Relaxed structures from a DFT study of PdSi (Pnma); MnP-type structure, axes b < a < c, in tension along [001]

They can include metastable forms, forms that only their symmetry keeps from distorting, and reference structures, such as a clean host or a free molecule. Many lattices were held, and may come from another functional.

The crystal (PdSi), relaxed in r2SCAN with its tensile strain held at 1% and its other strains free:
{"group": "Pnma", "cell": {"a": 5.579, "b": 3.427, "c": 6.189}, "sites": [["Pd", "4c", 0.0027, 0.25, 0.1913], ["Si", "4c", 0.1761, 0.25, 0.5707]]}

The crystal (PdSi), relaxed in r2SCAN with its tensile strain held at 2.5% and its other strains free:
{"group": "Pnma", "cell": {"a": 5.577, "b": 3.387, "c": 6.281}, "sites": [["Pd", "4c", 0.0027, 0.25, 0.1915], ["Si", "4c", 0.1761, 0.25, 0.5681]]}

The crystal (PdSi), relaxed in r2SCAN with its tensile strain held at 5% and its other strains free:
{"group": "Pnma", "cell": {"a": 5.601, "b": 3.298, "c": 6.435}, "sites": [["Pd", "4c", 0.0024, 0.25, 0.1922], ["Si", "4c", 0.177, 0.25, 0.564]]}

The crystal (PdSi), relaxed in r2SCAN with its tensile strain held at 7.5% and its other strains free:
{"group": "Pnma", "cell": {"a": 5.582, "b": 3.244, "c": 6.588}, "sites": [["Pd", "4c", 0.0022, 0.25, 0.1923], ["Si", "4c", 0.1774, 0.25, 0.5612]]}

The crystal (PdSi), relaxed in r2SCAN with its tensile strain held at 10% and its other strains free:
{"group": "Pnma", "cell": {"a": 5.557, "b": 3.192, "c": 6.741}, "sites": [["Pd", "4c", 0.0021, 0.25, 0.1922], ["Si", "4c", 0.1777, 0.25, 0.5587]]}

The crystal (PdSi), relaxed in r2SCAN with its tensile strain held at 12.5% and its other strains free:
{"group": "Pnma", "cell": {"a": 5.529, "b": 3.139, "c": 6.894}, "sites": [["Pd", "4c", 0.002, 0.25, 0.1912], ["Si", "4c", 0.1777, 0.25, 0.5567]]}

The crystal (PdSi), relaxed in r2SCAN with its tensile strain held at 17.5% and its other strains free:
{"group": "Pnma", "cell": {"a": 5.472, "b": 3.027, "c": 7.201}, "sites": [["Pd", "4c", 0.0022, 0.75, 0.8135], ["Si", "4c", 0.1762, 0.25, 0.5559]]}

The crystal (PdSi), relaxed in r2SCAN with its tensile strain held at 20% and its other strains free:
{"group": "Pnma", "cell": {"a": 5.442, "b": 2.968, "c": 7.354}, "sites": [["Pd", "4c", 0.0082, 0.25, 0.8184], ["Si", "4c", 0.1741, 0.75, 0.559]]}

The crystal (PdSi), relaxed in r2SCAN with its tensile strain held at 15% and its other strains free:
{"group": "Pnma", "cell": {"a": 5.507, "b": 3.077, "c": 7.047}, "sites": [["Pd", "4c", 0.0002, 0.25, 0.189], ["Si", "4c", 0.1769, 0.25, 0.5556]]}

The crystal (PdSi), relaxed in PBEsol with its tensile strain held at 1% and its other strains free:
{"group": "Pnma", "cell": {"a": 5.558, "b": 3.413, "c": 6.145}, "sites": [["Pd", "4c", 0.0049, 0.25, 0.6899], ["Si", "4c", 0.1768, 0.25, 0.0722]]}

The crystal (PdSi), relaxed in PBEsol with its tensile strain held at 2.5% and its other strains free:
{"group": "Pnma", "cell": {"a": 5.562, "b": 3.369, "c": 6.236}, "sites": [["Pd", "4c", 0.0047, 0.25, 0.1902], ["Si", "4c", 0.1769, 0.25, 0.5693]]}

The crystal (PdSi), relaxed in PBEsol with its tensile strain held at 5% and its other strains free:
{"group": "Pnma", "cell": {"a": 5.595, "b": 3.274, "c": 6.388}, "sites": [["Pd", "4c", 0.004, 0.75, 0.191], ["Si", "4c", 0.1779, 0.75, 0.5647]]}

The crystal (PdSi), relaxed in PBEsol with its tensile strain held at 7.5% and its other strains free:
{"group": "Pnma", "cell": {"a": 5.578, "b": 3.219, "c": 6.54}, "sites": [["Pd", "4c", 0.0034, 0.25, 0.1912], ["Si", "4c", 0.1784, 0.25, 0.5617]]}

The crystal (PdSi), relaxed in PBEsol with its tensile strain held at 10% and its other strains free:
{"group": "Pnma", "cell": {"a": 5.556, "b": 3.166, "c": 6.692}, "sites": [["Pd", "4c", 0.0029, 0.25, 0.6913], ["Si", "4c", 0.1787, 0.25, 0.0591]]}

The crystal (PdSi), relaxed in PBEsol with its tensile strain held at 12.5% and its other strains free:
{"group": "Pnma", "cell": {"a": 5.529, "b": 3.114, "c": 6.844}, "sites": [["Pd", "4c", 0.0022, 0.25, 0.1906], ["Si", "4c", 0.1787, 0.25, 0.5572]]}

The crystal (PdSi), relaxed in PBEsol with its tensile strain held at 17.5% and its other strains free:
{"group": "Pnma", "cell": {"a": 5.464, "b": 3.011, "c": 7.149}, "sites": [["Pd", "4c", 0.0028, 0.25, 0.8136], ["Si", "4c", 0.1773, 0.75, 0.5564]]}

The crystal (PdSi), relaxed in PBEsol with its tensile strain held at 15% and its other strains free:
{"group": "Pnma", "cell": {"a": 5.502, "b": 3.058, "c": 6.996}, "sites": [["Pd", "4c", 0.0001, 0.25, 0.1888], ["Si", "4c", 0.1781, 0.25, 0.5561]]}

The crystal (PdSi), relaxed in PBEsol with its tensile strain held at 20% and its other strains free:
{"group": "Pnma", "cell": {"a": 5.43, "b": 2.955, "c": 7.301}, "sites": [["Pd", "4c", 0.0087, 0.75, 0.8182], ["Si", "4c", 0.1751, 0.25, 0.5596]]}

The crystal (PdSi), relaxed in RPBE with its tensile strain held at 1% and its other strains free:
{"group": "Pnma", "cell": {"a": 5.669, "b": 3.436, "c": 6.298}, "sites": [["Pd", "4c", 0.0032, 0.75, 0.1914], ["Si", "4c", 0.1764, 0.75, 0.5692]]}

The crystal (PdSi), relaxed in RPBE with its tensile strain held at 2.5% and its other strains free:
{"group": "Pnma", "cell": {"a": 5.686, "b": 3.381, "c": 6.392}, "sites": [["Pd", "4c", 0.003, 0.25, 0.1919], ["Si", "4c", 0.1767, 0.25, 0.5663]]}

The crystal (PdSi), relaxed in RPBE with its tensile strain held at 5% and its other strains free:
{"group": "Pnma", "cell": {"a": 5.685, "b": 3.312, "c": 6.547}, "sites": [["Pd", "4c", 0.0026, 0.25, 0.1922], ["Si", "4c", 0.1773, 0.25, 0.5627]]}

The crystal (PdSi), relaxed in RPBE with its tensile strain held at 7.5% and its other strains free:
{"group": "Pnma", "cell": {"a": 5.664, "b": 3.257, "c": 6.703}, "sites": [["Pd", "4c", 0.0024, 0.25, 0.1921], ["Si", "4c", 0.1775, 0.25, 0.5599]]}

The crystal (PdSi), relaxed in RPBE with its tensile strain held at 10% and its other strains free:
{"group": "Pnma", "cell": {"a": 5.636, "b": 3.206, "c": 6.859}, "sites": [["Pd", "4c", 0.0025, 0.25, 0.1913], ["Si", "4c", 0.1774, 0.25, 0.5575]]}

The crystal (PdSi), relaxed in RPBE with its tensile strain held at 12.5% and its other strains free:
{"group": "Pnma", "cell": {"a": 5.608, "b": 3.155, "c": 7.015}, "sites": [["Pd", "4c", 0.002, 0.25, 0.1901], ["Si", "4c", 0.1771, 0.25, 0.5558]]}

The crystal (PdSi), relaxed in RPBE with its tensile strain held at 17.5% and its other strains free:
{"group": "Pnma", "cell": {"a": 5.536, "b": 3.054, "c": 7.327}, "sites": [["Pd", "4c", 0.004, 0.75, 0.8152], ["Si", "4c", 0.1753, 0.25, 0.5563]]}

The crystal (PdSi), relaxed in RPBE with its tensile strain held at 16.25% and its other strains free:
{"group": "Pnma", "cell": {"a": 5.556, "b": 3.076, "c": 7.249}, "sites": [["Pd", "4c", 0.0021, 0.75, 0.8138], ["Si", "4c", 0.1756, 0.25, 0.5556]]}

The crystal (PdSi), relaxed in RPBE with its tensile strain held at 15% and its other strains free:
{"group": "Pnma", "cell": {"a": 5.575, "b": 3.101, "c": 7.171}, "sites": [["Pd", "4c", 0.0003, 0.75, 0.8123], ["Si", "4c", 0.1761, 0.25, 0.5553]]}
